DFT results

With OFR2, we obtain for Nb₅ZrN₆ in No. 155 an average DOS within approximately ±0.4 eV of the Fermi level of 0.314 states/eV per atom. With PET-OMat-S (machine-learned potential), we obtain for Nb₂ZrCaB₈ in No. 71 (remark: without LO-TO splitting) a highest-frequency Γ mode without LO–TO splitting of 769 cm^-1. With HISS, we obtain for RhIrFeGe in No. 216 an average DOS within approximately ±0.2 eV of the Fermi level of 0.465 states/eV per atom, a spin polarisation near the Fermi level of -70.22 % and a maximum site-projected spin moment of 3.632 μB. With r2SCAN meta-GGA, we obtain for CdZn₃Be₂S₄Te₂ in No. 1 a maximum zone-centre phonon frequency ω_max of the modelled cell of 540.3 cm^-1. Calculations on TlRbKI₃ in No. 15 with HSE06 hybrid DFT yield a calculated VBM–CBM gap of 4.13 eV. With MS-B86bl, we obtain for Ba₂As in No. 139 (+3% biaxial strain in the (100) plane, other dimensions held) an average DOS within approximately ±0.2 eV of the Fermi level of 0.533 states/eV per atom. With PET-OMAD-S (machine-learned potential), we obtain for Sr₃SSe₂ in No. 71 (remark: without LO-TO splitting) a highest-frequency Γ mode without LO–TO splitting of 202 cm^-1. Calculations on B₃N₂P in No. 44 (-1.5% biaxial strain in the (100) plane, other dimensions held) with HSE12s yield a calculated smallest direct gap of 1.667 eV.